{"compound": "a-SiO2 with a surface OH coverage of 4.1 per nm²", "system": "reaction O-H* + HfCp2Me2 → O-Hf(C5H5)2Me* + CH4 (HfCp2Me2 = bis(cyclopentadienyl)dimethylhafnium) at a full inhibitor layer of (dimethylamino)trimethylsilane (bound by SiMe3(NMe2) + H* → SiC3H9* + C2H7N; 2.8 per nm²), less one molecule per cell,, supercell area of 1.45 nm²", "method": "rev-vdW-DF2//r2SCAN+rVV10", "remark": "not checked against measurements; one patch of a glass that a learned potential made; the slab has a lower form", "transition-state energy (relative to the separated reactants) [eV]": 0.40, "activation barrier (from the adsorbed state) [eV]": 1.10, "shift of the transition-state energy by the inhibitor (inhibited less uninhibited surface, each at its best site) [eV]": 1.12, "reaction energy (from the separated reactants to the adsorbed products) [eV]": -1.52, "reaction energy (from the separated reactants to the separated products) [eV]": -1.47}
{"compound": "bare W(110)", "system": "reaction HfCp(NMe2)3 → Hf(C5H5)(NMe2)2* + NMe2* (HfCp(NMe2)3 = (cyclopentadienyl)tris(dimethylamido)hafnium) at a full inhibitor layer of benzotriazole (bound by benzotriazole → C6H5N3*; 2.0 per nm²), 1.48 nm² cell", "method": "optB88-vdW//r2SCAN+rVV10", "remark": "not checked against measurements; an unconfirmed saddle", "transition-state energy (relative to the separated reactants) [eV]": 1.44, "activation barrier (from the adsorbed state) [eV]": 2.78, "shift of the transition-state energy by the inhibitor (inhibited less uninhibited surface, each at its best site) [eV]": 3.67}
{"compound": "amorphous Si3N4 with surface densities of 4.3 NH2 and 4.3 NH per nm²", "system": "reaction [C6H4N3]* + Mo(CO)6 → [C6H4N3]Mo(CO)5* + CO at a full inhibitor layer of benzotriazole (bound by benzotriazole + NH2* → C6H4N3* + NH3; 3.4 per nm²), supercell area of 1.16 nm²", "method": "optB88-vdW//r2SCAN+rVV10", "remark": "not checked against measurements; its edge-sharing tetrahedra may be unusually reactive; one patch of a glass that a learned potential made; other bonds change too; the slab has a lower form", "transition-state energy (relative to the separated reactants) [eV]": 0.91, "activation barrier (from the adsorbed state) [eV]": 1.72, "reaction energy (from the separated reactants to the adsorbed products) [eV]": 0.44, "reaction energy (from the separated reactants to the separated products) [eV]": 0.45}
{"compound": "bare (0001) face of ruthenium", "system": "reaction [C2H3O2]* + Hf(NEtMe)4 → NEtMe* + [C2H3O2]Hf(NEtMe)3* (Hf(NEtMe)4 = tetrakis(ethylmethylamido)hafnium) at a full inhibitor layer of acetic acid (bound by AcOH → C2H3O2* + ½ H2; 7.6 per nm²), less one molecule per cell,, supercell area of 1.57 nm²", "method": "rev-vdW-DF2//r2SCAN+rVV10", "remark": "not checked against measurements; from a constrained structure, not a true saddle", "transition-state energy (relative to the separated reactants) [eV]": 2.68, "activation barrier (from the adsorbed state) [eV]": 3.28}
{"compound": "a-HfO2 with a surface OH coverage of 6.7 per nm²", "system": "reaction [C4H9O3P]H* + Hf(NEtMe)4 → [C4H9O3P]Hf(NEtMe)3* + HNEtMe (Hf(NEtMe)4 = tetrakis(ethylmethylamido)hafnium) at a full inhibitor layer of butylphosphonic acid (bound by BuPO3H2 + OH* → PC4H10O3* + H2O; 3.3 per nm²), less one molecule per cell,, supercell area of 1.19 nm²", "method": "rev-vdW-DF2//r2SCAN+rVV10", "remark": "not checked against measurements; an unconfirmed saddle; one patch of a glass that a learned potential made", "transition-state energy (relative to the separated reactants) [eV]": -0.53, "activation barrier (from the adsorbed state) [eV]": 0.63}
{"compound": "a-Al2O3 with a surface OH coverage of 7.2 per nm²", "system": "reaction O-H* + Zr(NMe2)4 → O-Zr(NMe2)3* + HNMe2 (Zr(NMe2)4 = tetrakis(dimethylamido)zirconium), supercell area of 1.11 nm²", "method": "r2SCAN+rVV10", "remark": "this method missed its lab check on barriers; crowded by its periodic images; one patch of a glass that a learned potential made; the slab has a lower form", "transition-state energy (relative to the separated reactants) [eV]": -2.04}
{"compound": "bare (111) face of copper", "system": "reaction CHO2* + H2O → HCOOH + OH* at a full inhibitor layer of HCOOH (bound by HCOOH → CHO2* + ½ H2; 6.7 per nm²), supercell area of 1.48 nm²", "method": "r2SCAN+rVV10", "remark": "this method missed its lab check on layers' densities and losses", "transition-state energy (relative to the separated reactants) [eV]": -0.21, "reaction energy (from the separated reactants to the adsorbed products) [eV]": -0.22, "reaction energy (from the separated reactants to the separated products) [eV]": 0.32, "desorption energy of the gaseous product [eV]": 0.53}
{"compound": "TiN(111), with a full layer of O in the places of the next N, and H on one O in three", "system": "reaction O-H* + MoCl5 → O-MoCl4* + HCl at a full inhibitor layer of trimethoxy(propyl)silane (bound by Si(nPr)(OMe)3 + H* → SiC5H13O2* + CH4O; 1.8 per nm²), less one molecule per cell,, 1.62 nm² cell", "method": "optB88-vdW//r2SCAN+rVV10", "remark": "not checked against measurements", "transition-state energy (relative to the separated reactants) [eV]": -1.45, "shift of the transition-state energy by the inhibitor (inhibited less uninhibited surface, each at its best site) [eV]": -0.41, "reaction energy (from the separated reactants to the adsorbed products) [eV]": -1.53, "reaction energy (from the separated reactants to the separated products) [eV]": -0.76}